Simulation summary

r2SCAN run on cubic Ti₂Rh₆B in Fm3̄m finished: G-modulus = 121 GPa, elastic modulus = 312 GPa
r2SCAN run on tetragonal W₇Ge in P4/nmm finished: G-modulus = 162 GPa, elastic modulus = 409 GPa
r²SCAN+rVV10 run on tetragonal Ca₃GeO₅ in P4/ncc finished: G-modulus = 34 GPa, elastic modulus = 79 GPa
r²SCAN+rVV10 run on monoclinic Cd₅Al₄S₁₁ in C2 finished: G-modulus = 19 GPa, elastic modulus = 51 GPa
r2SCAN run on orthorhombic Ca₃Cd₈ in Immm finished: G-modulus = 23 GPa, elastic modulus = 57 GPa
r²SCAN+U run on tetragonal Y₆GeV₅O₂₄ in I4̄m2 finished: G-modulus = 49 GPa, elastic modulus = 132 GPa
r2SCAN run on Mg2SiO4 in Cmc21 finished: G-modulus = 103 GPa, elastic modulus = 261 GPa [measured: Mg2SiO4 (gamma): shear modulus = 119 GPa; Mg2SiO4 (orthorhombic, Pnma): Young's modulus = 201 GPa (293 K, polycrystal average from single-crystal data)]
r2SCAN run on tetragonal MgTiPt₂ in I4/mmm finished: G-modulus = 75 GPa, elastic modulus = 198 GPa
r2SCAN run on triclinic Ca₄Lu₂O₇ in P1̄ finished: G-modulus = 70 GPa, elastic modulus = 174 GPa
r²SCAN+rVV10 run on rhombohedral HgCd₃TeSe₃ in R3m finished: G-modulus = 14 GPa, elastic modulus = 37 GPa
r²SCAN+U run on triclinic Li₂Ni₂Mo₃O₁₂ in P1̄ finished: G-modulus = 26 GPa, elastic modulus = 70 GPa
PBEsol run on trigonal Y₃RhSb₃ in P3m1 finished: G-modulus = 37 GPa, elastic modulus = 96 GPa
r²SCAN+rVV10 run on In19As14Te7 in P31m finished: G-modulus = 20 GPa, elastic modulus = 52 GPa
r²SCAN+rVV10 run on orthorhombic Pb₃Ti₂O₇ in Pmm2 finished: G-modulus = 39 GPa, elastic modulus = 99 GPa
PBEsol run on rhombohedral LaYO₂ in R3̄m finished: G-modulus = 43 GPa, elastic modulus = 112 GPa
r²SCAN+rVV10 run on tetragonal LiGa₄As₃Se₂ in I4̄m2 finished: G-modulus = 32 GPa, elastic modulus = 81 GPa
r2SCAN run on orthorhombic Ni₄IrN in Cmmm finished: G-modulus = 72 GPa, elastic modulus = 195 GPa
r2SCAN run on orthorhombic Na₂CuZnAl₃Si₂ in Imm2 finished: G-modulus = 36 GPa, elastic modulus = 88.1 GPa
r2SCAN run on cubic ScPdAs in F4̄3m finished: G-modulus = 43 GPa, elastic modulus = 114 GPa
r²SCAN+rVV10 run on rhombohedral CsScTe₂ in R3̄m finished: G-modulus = 20 GPa, elastic modulus = 50 GPa
r²SCAN+rVV10 run on orthorhombic CaY₁₄HfON₁₅ in Pmma finished: G-modulus = 131 GPa, elastic modulus = 313 GPa
r2SCAN run on triclinic Li₂Ca₆YMg₂Co₄MnSi₈O₃₂ in P1 finished: G-modulus = 47 GPa, elastic modulus = 123 GPa
r²SCAN+rVV10 run on orthorhombic Be₄PoTe₃ in Pmn2₁ finished: G-modulus = 41 GPa, elastic modulus = 99 GPa
r2SCAN run on tetragonal La₂Rh₂In in P4/mbm finished: G-modulus = 26 GPa, elastic modulus = 71 GPa